Compound	Space group	Theory	Result
BaMgInGe2	I-4m2	r2SCAN	Mg quadrupolar coupling constant CQ (absolute value) 1.29 MHz; highest Mg NQR frequency 0.388 MHz; EFG Vzz (In) 2.42 ×10²¹ V/m²; asymmetry parameter η of the In EFG tensor 0.00; In quadrupolar coupling constant CQ (absolute value) 45.1 MHz; highest In NQR frequency 7.52 MHz
MgCuIn	P-62m	r2SCAN	In quadrupolar coupling constant CQ (absolute value) 168 MHz; highest In NQR frequency 27.9 MHz